At the r²SCAN level, open-framework silicon (Si24) (Cmcm) (+2.25% [010]/[001] shear strain) shows a strain energy of 1.259 meV/atom and a shearing stress (τ) of 0.827 GPa. At the r²SCAN+SOC level, Ba4P2O (Cmce) ((001) biaxial strain, ε∥ = +1%, ε⊥ = 0) shows a strain energy of 1.818 meV/atom and a mean in-plane normal stress in the tension-positive convention of 0.894 GPa. According to r²SCAN, AlPS3Se (P1) ((001) biaxial strain, ε∥ = +1.6%, ε⊥ = 0) has a strain energy of 1.780 meV/atom and a mean in-plane normal stress in the tension-positive convention of 0.717 GPa. According to WC, B2NP (P3m1) ((11-20) biaxial strain, ε∥ = +3%, ε⊥ = 0) has a strain energy of 27.82 meV/atom and a mean in-plane normal stress in the tension-positive convention of 15.51 GPa. At the MACE-MPA-0 (machine-learned potential) level, Na2MgZrSe4 (P2/m) ((010) in-plane biaxial strain of +1%) shows a strain energy of 1.213 meV/atom and a mean in-plane normal stress in the tension-positive convention of 0.806 GPa. According to r²SCAN+D3(BJ), magnesium metastannate (P2_1/m) ((001) in-plane biaxial strain of -1.5%) has a strain energy of 2.834 meV/atom and a mean in-plane normal stress in the tension-positive convention of -2.255 GPa. According to SCAN, beryllium selenide (P4_2/mnm) (uniaxial [001] strain of -1%) has a strain energy of 0.849 meV/atom and a uniaxial normal stress (compression negative) of -1.508 GPa. At the TM level, CsAlSeS (Ama2) (uniaxial [001] strain of +1%) shows a strain energy of 0.092 meV/atom and a uniaxial normal stress (compression negative) of 0.103 GPa. According to r²SCAN+rVV10, GeO2 (Pna21) (+1% uniaxial strain along [100]) has a strain energy of 0.189 meV/atom and a uniaxial normal stress (compression negative) of 0.408 GPa. According to HISS, B20 cobalt monosilicide (uniaxial strain ∥ [111]: +3%, transverse dimensions constant) has a strain energy of 11.34 meV/atom and a uniaxial normal stress (compression negative) of 11.86 GPa. At the PBEsol level, RhGaS (Pmn2_1) (uniaxial strain ∥ [010]: +2%, transverse dimensions constant) shows a strain energy of 4.746 meV/atom and a uniaxial normal stress (compression negative) of 4.742 GPa. According to SevenNet-l3i5 (machine-learned potential), Cs2SrPb2Se4 (C2/m) (-1% biaxial strain in the (001) plane) has a strain energy of 0.799 meV/atom and a mean in-plane normal stress in the tension-positive convention of -0.335 GPa. At the r²SCAN+rVV10 level, gallium niobate (C2/m) ((010) in-plane biaxial strain of +4.5%) shows a strain energy of 41.65 meV/atom and a mean in-plane normal stress in the tension-positive convention of 10.45 GPa. At the GFN1-xTB (tight binding) level, ordered AlP0.8Sb0.2 (I-4) ((001) in-plane biaxial strain of -3%) shows a strain energy of 12.86 meV/atom and a mean in-plane normal stress in the tension-positive convention of -3.285 GPa. At the r²SCAN level, Ca3PbF8 (Pm-3m) ((001) in-plane biaxial strain of +1.6%) shows a strain energy of 3.762 meV/atom and a mean in-plane normal stress in the tension-positive convention of 2.575 GPa. At the LDA level, RbLiWO4 (I-4) (uniaxial strain ∥ [001]: -3.6%, transverse dimensions constant) shows a strain energy of 3.436 meV/atom and a uniaxial normal stress (compression negative) of -1.718 GPa. According to GFN1-xTB (tight binding), ordered InP0.75As0.25 (P3m1) (uniaxial strain ∥ [0001]: +2.4%, transverse dimensions constant) has a strain energy of 5.486 meV/atom and a uniaxial normal stress (compression negative) of 2.681 GPa. At the r²SCAN level, Pb3Sn2S4Se (R3m) ((0001) in-plane biaxial strain of -1.6%) shows a strain energy of 4.178 meV/atom and a mean in-plane normal stress in the tension-positive convention of -1.452 GPa. At the LDA level, In2GaP2As (I-4m2) ((001) in-plane biaxial strain of +1.5%) shows a strain energy of 3.235 meV/atom and a mean in-plane normal stress in the tension-positive convention of 1.402 GPa. At the LDA level, rocksaline MgMoN2 ((0001) in-plane biaxial strain of +3%) shows a strain energy of 35.99 meV/atom and a mean in-plane normal stress in the tension-positive convention of 19.67 GPa. According to LDA, ordered Mg0.5Zn0.5O (P3m1) ((0001) in-plane biaxial strain of +1%) has a strain energy of 1.122 meV/atom and a mean in-plane normal stress in the tension-positive convention of 1.544 GPa. According to PBEsol, Na2GeBr2Cl2 (Cmmm) (uniaxial [010] strain of +2%) has a strain energy of 0.977 meV/atom and a uniaxial normal stress (compression negative) of 0.575 GPa. According to PBEsol, gamma-Sr2GeSe4 ((001) biaxial strain, ε∥ = -2.25%, ε⊥ = 0) has a strain energy of 6.135 meV/atom and a mean in-plane normal stress in the tension-positive convention of -1.638 GPa. According to PET-MAD-S 1.6+D3(BJ) (machine-learned potential), ordered RbCl0.25Br0.75 (Pm-3m) (uniaxial [110] strain of +1.2%) has a strain energy of 0.267 meV/atom and a uniaxial normal stress (compression negative) of 0.181 GPa.